Computed values

crystal, symmetry, theory, computed bandgap [eV]
BiGaS6Sb2, R3m, HSE06+D3(BJ), 0.77